First-principles data

bare W(110), ordered monolayer of the thiol C18H38S (R-SH → RS* + ½ H2, R = octadecyl), 4.72 molecules per nm², 1 per cell
functional: r2SCAN+rVV10 on rev-vdW-DF2 geometries
remark: this kind of calculation missed its lab check; such changes were mostly too negative
work function change upon coating: -2.27 eV

rutile TiO2, clean (110) surface, ordered monolayer of the carboxylic acid C7H5F9O2 (R-COOH → RCOO* + H*, R = 1H,1H,2H,2H-perfluorohexyl, H* on a surface anion), packing density 2.09 molecules/nm², 2 per supercell
functional: r2SCAN+rVV10 on rev-vdW-DF2 geometries
remark: this kind of calculation missed its lab check; sensitive to the slab's thickness; such changes were mostly too negative
change in work function after coating, taken as the vacuum-level step with band bending neglected: -0.88 eV

bare Ir(111) surface, ordered monolayer of the sulfonic acid C4H10O3S (R-SO3H → RSO3* + ½ H2, R = butyl), packing density 3.93 molecules/nm², 1 per supercell
functional: rev-vdW-DF2
remark: this kind of calculation missed its lab check; such changes were mostly too negative
work function change upon coating: -0.53 eV

bare hexagonal La2O3(0001), ordered monolayer of the carboxylic acid C13H26O2 (R-COOH → RCOO* + H*, R = dodecyl, H* on a surface anion), packing density 4.99 molecules/nm², 2 per supercell
functional: r2SCAN+rVV10 on rev-vdW-DF2 geometries
remark: this kind of calculation missed its lab check; such changes were mostly too negative; includes a rearrangement of the surface
change in work function after coating, taken as the vacuum-level step with band bending neglected: -0.35 eV

bare Ag(111), ordered monolayer of the carboxylic acid C12H25NO2 (R-COOH → RCOO* + ½ H2, R = 11-aminoundecyl), 5.56 molecules per nm², 2 per cell
functional: rev-vdW-DF2
remark: this kind of calculation missed its lab check; such changes were mostly too negative
work function change upon coating: -0.74 eV

bare Rh(111) surface, ordered monolayer of the carboxylic acid C3H6O2 (R-COOH → RCOO* + ½ H2, R = ethyl), packing density 4.6 molecules/nm², 2 per supercell
functional: rev-vdW-DF2
remark: this kind of calculation missed its lab check; such changes were mostly too negative
work function change upon coating: -1.61 eV

bare Ta(110) surface, ordered monolayer of the phosphonic acid C6H7O3P (R-PO(OH)2 → RPO3* + H2, R = phenyl), packing density 5.21 molecules/nm², 2 per supercell
functional: rev-vdW-DF2
remark: this kind of calculation missed its lab check; such changes were mostly too negative
work function change upon coating: -2.94 eV

bare Al(111) surface, ordered monolayer of the carboxylic acid C7H6O2 (R-COOH → RCOO* + ½ H2, R = phenyl), packing density 4.84 molecules/nm², 2 per supercell
functional: r2SCAN+rVV10 on rev-vdW-DF2 geometries
remark: this kind of calculation missed its lab check; such changes were mostly too negative; a thicker slab binds a little more weakly
work function change upon coating: -1.86 eV

bare GaN(10-10), ordered monolayer of the carboxylic acid C13H23F3O2 (R-COOH → RCOO* + H*, R = 12,12,12-trifluorododecyl, H* on a surface anion), 4.06 molecules per nm², 2 per cell
functional: r2SCAN+rVV10 on rev-vdW-DF2 geometries
remark: this kind of calculation missed its lab check; such changes were mostly too negative
change in work function after coating, taken as the vacuum-level step with band bending neglected: 0.26 eV

bare Au(111) surface, ordered monolayer of the amine C12H27N (R-NH2 → RNH2*, R = dodecyl), packing density 4.58 molecules/nm², 1 per supercell
functional: optB88-vdW on rev-vdW-DF2 geometries
remark: this kind of calculation missed its lab check; such changes were mostly too negative; noisy by about 0.05 eV; without the herringbone reconstruction
work function change upon coating: -2.78 eV

diamond(111) with complete H termination of the top C atoms, one H each, ordered monolayer of the alkyne C14H26 (C-H* + R-C≡CH → C-CH=CHR*, R = dodecyl), packing density 3.65 molecules/nm², 1 per supercell
functional: r2SCAN+rVV10 on rev-vdW-DF2 geometries
remark: this kind of calculation missed its lab check; such changes were mostly too negative
change in work function after coating, taken as the vacuum-level step with band bending neglected: -0.43 eV

bare tetragonal W2N(001), of the β-Mo2N type, ordered monolayer of the carboxylic acid C7H6O2 (R-COOH → RCOO* + ½ H2, R = phenyl), 3.64 molecules per nm², 2 per cell
functional: rev-vdW-DF2
remark: this kind of calculation missed its lab check; such changes were mostly too negative; a carboxylate has bent over, and binds through its carbon too; a ring has leant over, and binds through its carbons
work function change upon coating: -1.11 eV

bare w-ZnO(10-10), ordered monolayer of the sulfonic acid C18H38O3S (R-SO3H → RSO3* + H*, R = octadecyl, H* on a surface anion), packing density 2.98 molecules/nm², 1 per supercell
functional: BEEF-vdW on rev-vdW-DF2 geometries
remark: this kind of calculation missed its lab check; such changes were mostly too negative
change in work function after coating, taken as the vacuum-level step with band bending neglected: 0.13 eV

bare (10-10) surface of AlN, ordered monolayer of the alcohol C8H18O (R-OH → RO* + H*, R = octyl, H* on a surface anion), packing density 2.59 molecules/nm², 2 per supercell
functional: BEEF-vdW on rev-vdW-DF2 geometries
remark: this kind of calculation missed its lab check; such changes were mostly too negative
change in work function after coating, taken as the vacuum-level step with band bending neglected: -0.27 eV

clean (-111) surface of monoclinic ZrO2, ordered monolayer of the sulfonic acid C4H10O3S (R-SO3H → RSO3* + H*, R = butyl, H* on a surface anion), packing density 2.25 molecules/nm², 1 per supercell
functional: optB88-vdW on rev-vdW-DF2 geometries
remark: this kind of calculation missed its lab check; such changes were mostly too negative
change in work function after coating, taken as the vacuum-level step with band bending neglected: -1.27 eV

bare Cu(100), ordered monolayer of the thiol C6H5F9S (R-SH → RS* + ½ H2, R = 1H,1H,2H,2H-perfluorohexyl), 3.16 molecules per nm², 1 per cell
functional: rev-vdW-DF2
remark: this kind of calculation missed its lab check; without the metal adatoms that real thiolates bind; such changes were mostly too negative
work function change upon coating: 0.11 eV

bare (110) surface of RuO2, ordered monolayer of the carboxylic acid C19H38O2 (R-COOH → RCOO* + H*, R = octadecyl, H* on a surface anion), packing density 3.4 molecules/nm², 2 per supercell
functional: rev-vdW-DF2
remark: this kind of calculation missed its lab check; r2SCAN+rVV10's magnetism here may be an artefact; such changes were mostly too negative; without spin, though the layer may be magnetic
work function change upon coating: -0.87 eV

bare (110) surface of NiAl, ordered monolayer of the sulfonic acid C18H38O3S (R-SO3H → RSO3* + ½ H2, R = octadecyl), packing density 4.33 molecules/nm², 1 per supercell
functional: rev-vdW-DF2
remark: this kind of calculation missed its lab check; such changes were mostly too negative
work function change upon coating: -1.41 eV

bare (100) surface of TiC, ordered monolayer of the carboxylic acid C7H6O2 (R-COOH → RCOO* + ½ H2, R = phenyl), packing density 3.06 molecules/nm², 2 per supercell
functional: rev-vdW-DF2
remark: this kind of calculation missed its lab check; such changes were mostly too negative
work function change upon coating: -0.74 eV

bare CoSi2(111), ending in a Si-Co-Si trilayer, ordered monolayer of the carboxylic acid C9H18O2 (R-COOH → RCOO* + ½ H2, R = octyl), packing density 5.47 molecules/nm², 2 per supercell
functional: optB88-vdW on rev-vdW-DF2 geometries
remark: this kind of calculation missed its lab check; such changes were mostly too negative; noisy by about 0.05 eV; includes a rearrangement of the surface
work function change upon coating: -3.01 eV

bare tetragonal SrTiO3(001), TiO2-ended, ordered monolayer of the sulfonic acid C8H18O3S (R-SO3H → RSO3* + H*, R = octyl, H* on a surface anion), packing density 4.95 molecules/nm², 3 per supercell
functional: r2SCAN+rVV10 on rev-vdW-DF2 geometries
remark: this kind of calculation missed its lab check; such changes were mostly too negative
change in work function after coating, taken as the vacuum-level step with band bending neglected: -0.22 eV

bare Pt(111) surface, ordered monolayer of the phosphonic acid C10H6F17O3P (R-PO(OH)2 → RPO3H* + ½ H2, R = 1H,1H,2H,2H-perfluorodecyl), packing density 3 molecules/nm², 1 per supercell
functional: BEEF-vdW on rev-vdW-DF2 geometries
remark: this kind of calculation missed its lab check; such changes were mostly too negative
work function change upon coating: 0.02 eV

bare WC(0001), ending in W, ordered monolayer of the amine C10H6F17N (R-NH2 → RNH2*, R = 1H,1H,2H,2H-perfluorodecyl), packing density 2.28 molecules/nm², 1 per supercell
functional: optB88-vdW on rev-vdW-DF2 geometries
remark: this kind of calculation missed its lab check; such changes were mostly too negative; noisy by about 0.05 eV
work function change upon coating: -0.93 eV

clean (-111) surface of monoclinic HfO2, ordered monolayer of the carboxylic acid C7HF5O2 (R-COOH → RCOO* + H*, R = pentafluorophenyl, H* on a surface anion), packing density 2.29 molecules/nm², 1 per supercell
functional: BEEF-vdW on rev-vdW-DF2 geometries
remark: this kind of calculation missed its lab check; such changes were mostly too negative
change in work function after coating, taken as the vacuum-level step with band bending neglected: -0.47 eV